Calculated properties

CoOsF6 (R-3, rhombohedral), (11-20) surface, 7.8 Å thick; HSE06; maximum atom-resolved spin moment: 2.721 Bohr magnetons
Sr2FeAlO6 (P4/mmm, tetragonal), Si_Al, 1 of 4 replaced; PBEsol; maximum atom-resolved spin moment: 2.457 Bohr magnetons